Calculated properties

thermal ALD of CuAl on Al/Cu-terminated η2-CuAl(001) (axes b < c < a) from Cu(hfac)2, then Al(C2H5)3, doses: 10 Pa for 2 s then 100 Pa for 10 s, with 5 s purges, hfac: hexafluoroacetylacetonate by a mean-field microkinetic model on optB88-vdW//rev-vdW-DF2 (worse than guessing on published processes) (remark: this model missed its lab check; the precursor already loosens a ligand as it lands; the model has no sink for the precursor's carbon, so any that stays limits growth; saturation is unsure, as dense layers rebuild the surface; no growth of CuAl, with solid Al2O3 favoured; that may be false, as this functional puts deposition too far uphill) => net Al growth per cycle (100 °C) 0.00 atoms/nm², net Cu growth per cycle (100 °C) 0.00 atoms/nm²
thermal ALD of CuAl2 on Al-terminated θ-CuAl2(001) from Cu(P(CH3)3)Cp, then Al(N(CH3)2)3, then H2, doses: 10 Pa for 2 s then 100 Pa for 10 s then 100 Pa for 10 s, with 5 s purges by a mean-field microkinetic model on RPBE//rev-vdW-DF2 (worse than guessing on published processes) (remark: this model missed its lab check; the precursor already loosens a ligand as it lands; the model has no sink for the precursor's carbon, so any that stays limits growth; saturation is unsure, as dense layers rebuild the surface; self-limited growth, off the film's composition, with solid AlN favoured; not yet steady) => net Al growth per cycle (400 °C) 2.8 atoms/nm², net Cu growth per cycle (400 °C) 2.4 atoms/nm²
thermal ALD of ZrAl3 on Al-terminated D023-ZrAl3(110) from Zr(N(CH3)2)3Cp, then Al(CH3)3, doses: 10 Pa for 2 s then 100 Pa for 10 s, with 5 s purges by a mean-field microkinetic model on rev-vdW-DF2 (worse than guessing on published processes) (remark: this model missed its lab check; the model has no sink for the precursor's carbon, so any that stays limits growth; the cycles deposit an excess of the co-reactant's metal, with solid C favoured; the co-reactant alone keeps depositing its own metal) => net Al growth per cycle (400 °C) 11 atoms/nm², net Zr growth per cycle (400 °C) 0.00 atoms/nm²